DFT results

Compound	System	Theory	Remark	Result
OH-terminated amorphous SiO2 (4.1 OH nm⁻²)	inhibitor layer of hexanethiol (bound by HexSH + OH* → C6H13S* + H2O), 1.45 nm² cell	ωB97M-V//r2SCAN+rVV10	r2SCAN+rVV10 missed its lab check on layers' densities and losses; one patch of a glass that a learned potential made; the slab has a lower form; this layer may not form	reaction energy per added molecule (from 0 to 0.7 per nm²) -0.08 eV; reaction energy per added molecule (from 0.7 to 1.4 per nm²) 0.25 eV; reaction energy per added molecule (from 1.4 to 2.1 per nm²) 0.09 eV; reaction energy per added molecule (from 2.1 to 2.8 per nm²) 0.29 eV
amorphous InGaZnO4	Ga atom (bonded to 3 O and 1 H; to 4 O without the defect; 1.71 Å from the defect) at an O vacancy holding one H (charge -1; as H on metal; the missing O was bonded to 1 Ga and 2 Zn; nearest metals Ga at 1.8 Å, Zn at 2.1 Å, In at 2.5 Å, Zn at 3.0 Å and Zn at 3.4 Å)	r2SCAN	not checked against measurements; a learned potential made the glass; metals trap two of the electrons, and in HSE06 such forms are almost never as stable as charge +1; includes a lasting rearrangement of the glass; without the cell's charged background, about 0.2 eV higher per unit of positive charge; with the core hole its sign may differ	initial-state Ga 1s binding-energy shift (relative to its element's mean in the defect-free film) 0.24 eV; initial-state Ga 1s binding-energy shift (relative to the same atom without the defect) 0.38 eV
beta-trisilicon tetranitride	Ta_Si, in its lowest form at each charge	HSE06	the supercell may bias an open shell's anisotropy; not checked against measurements	slope of the formation energy with tensile biaxial strain in the (001) plane (charge 0) -183 meV/%; slope of the formation energy with tensile strain under uniaxial stress along [100] (charge 0, minimum over orientations) -115 meV/%; slope of the formation energy with tensile strain under uniaxial stress along [100] (charge 0, maximum over orientations) 5 meV/%
hydroxyl-covered β-Ga2O3(010) slab with 5.8 terminal and 5.8 bridging OH per nm² of surface	surface O atom (bonded to 2 Ga, and to Ga of the adsorbate; 1.7 Å below the adsorbate-free surface's top heavy atom; one of 2 alike) beside the adsorbed product of the step (O)2GaEt* + H2O → (O)2Ga(OH)* + C2H6 (earlier: GaEt3 binds at O-H and loses Et as C2H6, then the grafted group loses Et as C2H6 to another O-H), coverage 0.73 per nm²	r2SCAN ΔSCF on r2SCAN+rVV10 geometries	its lab check passed, but had no case like this; the product may have lower forms	core-level O 1s binding energy (from the vacuum level of the adsorbate-free surface, calibrated to one measured line) 535.70 eV; core-level O 1s binding-energy shift (relative to the substrate's own line) -0.04 eV; initial-state part of the O 1s shift (relative to the substrate's own line) -0.11 eV; final-state (screening) part of the O 1s shift (relative to the substrate's own line) 0.07 eV
SiH2Cl2 + N2H4 → SiH2ClNHNH2 + HCl (gas-phase protonolysis)	-	ωB97X-D3(BJ)	-	reaction entropy at 298 K and 1 bar -7.7 J/(mol K); zero-point contribution to the reaction enthalpy -11.4 kJ/mol
Ru(0001) with a top layer of composition Ru0.75Co0.25	-	r2SCAN+rVV10	the added element's arrangement is assumed	work function 4.99 eV
wurtzite-structure Al0.67Sc0.33N containing 8.33 at.% calcium and 8.33 at.% hafnium relative to total cations	stress-free, one quasi-random Al24Sc16Hf4Ca4N48 cell	HSE06	the same calculation in r2SCAN+rVV10 missed its lab check	optical permittivity perpendicular to c 4.99; optical permittivity along c 5.26
wet-etch reaction in which aqueous OH⁻ breaks the Si-Si bond of silicon modeled as a SiHF2-SiH3 cluster	3 further explicit waters, etchant at 1 mol/L, associative path	DLPNO-CCSD(T)/CBS//B3LYP-D4 plus ωB97M-V/SMD solvation	this method missed its lab check	Gibbs energy of the reactant complex relative to the separated reactants (25 °C) 36.1 kJ/mol; Gibbs energy of the first intermediate relative to the separated reactants (adduct, 25 °C) -52.5 kJ/mol; Gibbs energy of the second transition state relative to the separated reactants (Si-Si breaks, 25 °C) -3.8 kJ/mol; Gibbs energy of the second intermediate relative to the separated reactants (with the bond broken and a new group on the center, 25 °C) -16.7 kJ/mol; Gibbs energy of the third transition state relative to the separated reactants (2 H transfers, 25 °C) -10.1 kJ/mol; Gibbs energy of the product complex relative to the separated reactants (25 °C) -174.2 kJ/mol